With r2SCAN, we obtain for an O atom (bonded to 2 Ga; to 2 Ga and 1 Zn without the defect; 1.91 Å from the defect) at interstitial H (charge +1; as a hydroxyl; nearest metals Ga at 2.5 Å, Ga at 2.7 Å, In at 2.8 Å, Ga at 3.3 Å and Ga at 3.9 Å) in InGaZnO₄ (amorphous, low density, 4.75 g/cm³) (remark: such values missed their lab check; a learned potential made the glass; includes a lasting rearrangement of the glass) a ¹⁷O quadrupolar coupling constant C_Q of -6.40 MHz and a quadrupole asymmetry parameter η of 0.27.
With r2SCAN+rVV10, we obtain for SrHfO₃ with the perovskite structure (coherently strained (111) film, biaxial ε_∥ = -2%, P21/c symmetry, referred to pseudocubic axes with c ≥ b ≥ a) (remark: this method missed its lab check; r2SCAN+rVV10 missed a lab check of how strain shifts anatase's soft mode) a soft-mode frequency along the a axis of 134 cm-1, a soft phonon frequency for polarization along b of 218 cm-1, a soft TO mode frequency for E ∥ c of 218 cm-1, a proportion of the ionic dielectric response along a arising from the soft phonon of 0.10, a soft-mode fraction of the ionic dielectric tensor component ε_ion,bb of 0.18 and a ratio of the soft-mode dielectric strength to the ionic permittivity along c of 0.18.
Calculations on CpH adsorbed on W(110) with detailed balance with unit sticking on optB88-vdW//rev-vdW-DF2 (remark: the same calculation in rev-vdW-DF2 missed its lab check on binding energies) yield a desorption rate constant at 200 °C, log10(k/s⁻¹) of -7.5, a desorption rate constant at 300 °C, log10(k/s⁻¹) of -3.1 and a desorption rate constant at 400 °C, log10(k/s⁻¹) of 0.0.
With LAK + Landauer transport, we obtain for Ni at the (11-22)[1-100] symmetric tilt grain boundary in hcp Ru (substituting for Ru, 4.23 solute atoms per nm²) (remark: the same calculation in r2SCAN missed its lab check on pure metals' clean boundaries; may not be converged) an excess specific resistance relative to the clean boundary of 0.108 fΩ m², an area-specific resistance of 0.502 fΩ m², a mean electron reflection probability of 45.8 % and an area-normalised Landauer conductance, G/A of 0.9132 ×10¹⁵ S/m².
Calculations on interstitial fluorine in amorphous indium gallium zinc oxide (In:Ga:Zn = 1:1:2) (site of a twofold-coordinated fluoride anion at charge -1, F–Zn and F–In distances of 2.01 and 2.16 Å respectively, Fermi energy at the conduction band edge, with respect to ½F₂) with HSE06 (remark: a learned potential made the glass; not checked against measurements; one site in one model) yield a formation energy in charge state -1 of -3.53 eV.
With r2SCAN+rVV10, we obtain for the removal of one surface atom as Ni(g) on initially bare NiAl(110), after adsorbing 4.3 I per nm² (0.92 nm² cell) (remark: not checked against measurements; an upper bound) a minimum removal energy over the sites sampled, any ligands coming from the surface of 5.69 eV.
Calculations on germanium-doped ZrO₂, monoclinic P21/c polymorph, 25% cation-site doping (cell and ions relaxed to zero stress, single Zr₂₄Ge₈O₆₄ SQS cell) with LDA (remark: the monoclinic phase is strongly distorted) yield an ε_r^S (static, mean) of 22.3, a smallest principal component of the clamped static dielectric tensor of 16.5, an intermediate principal static κ at fixed strain of 20.5 and a highest principal static relative permittivity at constant strain of 30.1.
Calculations on the removal of one surface atom as AsF3(g) on HF-adsorbed GaAs(110) (surface density 4.4 HF nm⁻², no preadsorbed species) (cell area 1.35 nm²) with HSE06//r2SCAN+rVV10 (remark: not checked against measurements; an upper bound) yield a minimum removal energy over the sites sampled, any ligands coming from the surface of 4.52 eV.
Calculations on a 6-atom Cu cluster on a free monolayer of MoS2, with one top S in 16 missing (lowest form found, unreacted with the surface) with rev-vdW-DF2 (remark: the same calculation in r2SCAN+rVV10 missed its lab check; each separated part has a vacancy of its own) yield an E_b = [n E_adatom/slab − E_cluster/slab − (n − 1) E_slab]/n of -0.29 eV, an energy to remove one atom from the cluster as an isolated adatom of -0.12 eV, an E_4 + E_2 − E_N (adsorbed clusters, N the total number of atoms) of 0.17 eV and an E_3 + E_3 − E_N (adsorbed clusters, N the total number of atoms) of 0.08 eV.
With PBE0-D3(BJ)//ωB97X-D3(BJ), we obtain for the gas-phase ligand exchange Nb((CH3)3CN)(N(CH3)2)3 + BH3 → NbH((CH3)3CN)(N(CH3)2)2 + BH2N(CH3)2 (remark: not checked against measurements) a 298 K enthalpy of the transition structure for elementary step 2 of 2 on the singlet PES relative to infinitely separated reactants of -95.1 kJ mol⁻¹.
With r2SCAN+rVV10, we obtain for the reaction RuO4 → RuO3* + O* at a full inhibitor layer of 1,2,4-triazole (bound by triazole → C2H2N3* + ½ H2; 5.4 per nm²) on clean (111) surface of copper (supercell area of 1.48 nm²) (remark: not checked against measurements; the inhibitors move aside, over an unknown barrier; the top may be a constrained point on the way into the layer) a transition-state energy referenced to the reactants at infinite separation of -0.27 eV and an inhibitor-induced shift in transition-state energy (inhibited minus uninhibited surface, each at its best site) of 2.54 eV.
Calculations on the process TaO(OH)₃(g) + e⁻ → Ta(OH)₃(g) + O⁺(g) + 2e⁻ with CCSD(T)//ωB97X-D3(BJ) (remark: not checked against measurements) yield a thermodynamic threshold energy at 0 K of 21.54 eV.
With r2SCAN+rVV10, we obtain for one Xe atom in Si₄₆N₃₂C₂₆H₂₈ model of a-SiCN:H at 21 at% H (min.-energy site, 1 cell, d(center–nearest atom) = 2.56 Å in pristine glass, min. contact d(Xe···H) = 2.65 Å) (remark: not checked against measurements; the glass is a bond-switching model) a ΔE_sol (free gas → dissolved state, negative if exothermic) of -0.37 eV and a ZPE correction to E_sol of 0.01 eV.
Calculations on scission of chemisorbed SiHI into adsorbed SiI and adsorbed H on CsCl-type RuSi(110) with Ru/Si termination with optB88-vdW//rev-vdW-DF2 (remark: not checked against measurements) yield an energy of reaction with all species adsorbed separately of 0.08 eV.
With B3LYP-D4/C-PCM with no outer waters, we obtain for [V(OH)(H₂O)₅]⁺(aq) (octahedral quartet, three unpaired electrons) an O–H distance for the bond involving the most positive hydrogen atom of 0.971 angstrom, a zero-point energy of 350.3 kJ mol⁻¹ and a coordination number of V of 6.
With PBEsol (partly with r2SCAN force constants) + T-matrix and Boltzmann transport, we obtain for a Mo_Al center in B3 AlP (charge state +1, 2 unpaired electrons, free-carrier scattering neglected, defect concentration 1 × 10²⁰ cm⁻³) (remark: the same calculation in r2SCAN missed its lab check on dopants that give free carriers; leaves out scattering by the defect's spin or reorientation) a phonon thermal conductivity at 300 K with the defect's mass mismatch but unchanged force constants of 43.9 W/m·K.
Calculations on the Tc + La system (two neutral atoms in free space) (lowest electronic state found, positive when La carries the partial positive charge) with scalar-relativistic r2SCAN yield a dipole moment μ at an interatomic distance of 0.35 Å of -4.56 D, a dipole moment μ at an interatomic distance of 0.4 Å of -4.65 D, a dipole moment μ at an interatomic distance of 0.45 Å of -3.75 D, a dipole moment μ at an interatomic distance of 0.5 Å of -2.38 D, a dipole moment μ at an interatomic distance of 0.6 Å of -1.91 D and a dipole moment μ at an interatomic distance of 0.7 Å of -0.28 D.
Calculations on one C atom on free-standing monolayer h-BN with a divacancy with rev-vdW-DF2 on r2SCAN+rVV10 geometries (remark: barely checked against measurements) yield a binding energy at the most stable site (relative to the free atom, positive if bound) of 9.20 eV.
Calculations on an Er_Ga center in beta-Ga₂O₃ in No. 12 (neutral defects on octahedrally coordinated Ga sites at 1×10²⁰ cm⁻³) with r2SCAN + T-matrix and Boltzmann transport (remark: this method missed its lab check) yield an average phonon-defect scattering rate at 1.5 THz of 7.3 ns⁻¹, an average phonon-defect scattering rate at 2 THz of 120 ns⁻¹, an average phonon-defect scattering rate at 3 THz of 98 ns⁻¹, an average phonon-defect scattering rate at 4 THz of 62 ns⁻¹ and an average phonon-defect scattering rate at 6 THz of 54 ns⁻¹.
With PBE0-D3(BJ), we obtain for gaseous BiMe2(NEtMe) a coordination bond length Bi-C, central atom to ligand of 2.244 angstrom, a coordination bond length Bi-N, central atom to ligand of 2.181 angstrom, a q(Bi) of the central atom, IAO of 0.83 e and an atoms-in-molecules (AIM) charge of the central Bi atom of 1.09 e.
Calculations on AlMe3 adsorbed on α-cristobalite SiO2(101) with 4.9 NH2 per nm² (adsorbed without dissociation, 0.61/nm²) with rev-vdW-DF2//r2SCAN+rVV10 (remark: not checked against measurements; the surface is metastable, as it has a lower form) yield an adsorption energy with respect to half a free trimethylaluminium dimer of -0.92 eV.
With CCSD(T)//ωB97X-D3(BJ), we obtain for the unimolecular decomposition of MoOClBr(g) to MoOBr(g) and Cl(g) (remark: not checked against measurements; some of this molecule's thresholds have a large triples correction) a bond cleavage energy at 0 K of 4.36 eV.
With harmonic transition-state theory on optB88-vdW//rev-vdW-DF2, we obtain for the surface reaction Al(CH₃)₃(ads) + TaI₅(ads) → Al(CH₃)₃I(ads) + TaI₄(ads) on Al-terminated Al₃Ta(110) (remark: the same calculation in rev-vdW-DF2 missed its lab check on barriers; only an estimate, as no saddle converged; further bonds break past the saddle) a log10 of the forward rate coefficient in s⁻¹ per surface site at 200 °C, for unit coverages of the reactants of 7.5, a log10 of the forward rate coefficient in s⁻¹ per surface site at 300 °C, for unit coverages of the reactants of 8.3, a log10 of the forward rate coefficient in s⁻¹ per surface site at 400 °C, for unit coverages of the reactants of 8.8 and a base-10 logarithm of the per-site reverse rate constant in s⁻¹ at 300 °C and unit coverages of -1.6.
With rev-vdW-DF2, we obtain for HCN* on Hf/N-terminated HfN(100) (remark: this method missed its lab check; the program warned about an electronic state) an adsorption energy (negative values indicate binding) of -1.82 eV and a formation energy relative to CH₄(g), NH₃(g) and H₂(g) of 1.40 eV.
Calculations on an O atom (bonded to 1 Si at 1.64 Å and 2 Hf at 2.15 to 2.23 Å; 2.2 Å from the defect's centre; 0.1 Å into the amorphous SiO2 from the interface) at an O vacancy with added 2 H (charge 0; 0.3 Å into the amorphous SiO2 from the interface) in a stack of m-HfO₂(001)/a-SiO₂ heterostructure with PBEsol ΔSCF on HSE06 geometries (remark: atoms' shifts narrowly missed their lab check; one small model of the interface; atoms move off their sites) yield an O 1s chemical shift relative to the same atom in the absence of the defect of -0.05 eV, an initial-state O 1s binding energy shift relative to the same atom in the defect-free structure of -0.03 eV and a contribution of final-state screening to the oxygen 1s XPS shift compared with the same atom without the defect of -0.02 eV.
Calculations on Cu on Al's site in α-Al2O3 in R-3c (charge 0, spin 1, about C3 symmetry, nucleus: O with 3 Al at 1.84 to 1.95 Å and 1 Cu at 1.93 Å, 1.93 Å from the atom with the most spin, mean of 3 alike) with HSE06 yield a ¹⁷O isotropic hyperfine coupling constant of -27.2 MHz, an axial component of the ¹⁷O hyperfine tensor, (A∥ − A_iso)/2 of -13.0 MHz, a C_Q(¹⁷O) of -3.59 MHz, a η of 0.87, a net unpaired spin inside the atomic Voronoi polyhedron of 0.139 electrons and a s contribution to the site's PAW-sphere spin magnetisation of 0.007 electrons.
With r2SCAN+rVV10, we obtain for a free-standing (001) film of 8 cation layers cut from polar orthorhombic (Pca21) HfO2 (polar axis c, with 1 × (F⁻ added on the positive face and O replaced by F on the negative face) per 26 Å² cell) (remark: not checked against measurements) a mean metal–ligand bond distance ⟨d⟩ in metal layer 7 numbered from the positive polar face of 2.133 angstrom and a mean metal–ligand bond distance ⟨d⟩ in metal layer 8 numbered from the positive polar face of 2.086 angstrom.
With binary-encounter-Bethe (BEB) theory on Hartree-Fock orbitals with an ωB97M-V threshold, we obtain for gaseous AlH2(OEt) (name: ethoxodihydridoaluminium) (remark: not checked against measurements) an electron-impact total ionization cross section (TICS) at 100 eV of 10.1 Å², an electron-impact total ionization cross section (TICS) at 200 eV of 8.01 Å², an electron-impact total ionization cross section (TICS) at 500 eV of 4.69 Å² and an electron-impact total ionization cross section (TICS) at 1000 eV of 2.84 Å².
Calculations on the reaction O-H* + Ru(EtCp)2 → O-Ru(EtCp)* + EtCpH (Ru(EtCp)2 = bis(ethylcyclopentadienyl)ruthenium) at a full inhibitor layer of acetic acid (bound by AcOH + OH* → C2H3O2* + H2O; 3.4 per nm²) on amorphous WO3 with 4.1 OH per nm² (a model of tungsten's native oxide) (1.46 nm² cell) with HSE06-D3(BJ)//r2SCAN+rVV10 (remark: not checked against measurements; its electronic state is in doubt; one patch of a glass that a learned potential made) yield a reaction energy before product desorption, relative to the separated reactants of 0.82 eV and a ΔE_rxn (separated reactants → separated products) of 0.92 eV.
Calculations on a Naᵢ center in zincblende InP (at the chemical-potential limit giving the lowest formation energy, Δμ(Na) = -0.6 eV (elemental reference)) with r2SCAN+rVV10 with HSE06 band edges (remark: a lower state may be missing; not checked against measurements) yield a formation energy at the VBM for charge state +1 of -0.19 eV and a defect formation energy E^f for a mid-gap Fermi level of 0.52 eV.
With ωB97M-V/SMD//B3LYP-D4 with no outer waters, we obtain for the aqueous conversion of [Al(C4H3O6)(H2O)3] (octahedral, singlet, ligand bound by 1 alcohol O and 2 carboxyl O, protonated at alcohol O) to [Al(C4H4O6)(OH)(H2O)2] (octahedral, singlet, ligand bound by 1 alcohol OH and 2 carboxyl O, protonated at alcohol O and coordinated alcohol O) (balanced by liquid water; ligand, in any protonation state: L-tartrate) (remark: not checked against measurements) a standard Gibbs energy change (ΔG°, 25 °C) of 9.8 kJ mol⁻¹.
Calculations on an ordered monolayer of the phosphonic acid C12H27O3P (R-PO(OH)2 → RPO3H* + H*, R = dodecyl, H* on a surface anion) on pristine anatase TiO₂(101) (5.17 molecules per square nanometre, with 2 in the computational cell) with rev-vdW-DF2 (remark: this kind of calculation missed its lab check; such changes were mostly too negative; protons moved, so the layer isn't quite the equation's product) yield a work function shift relative to the uncoated surface, from the vacuum potential step in the absence of band bending of -1.43 eV.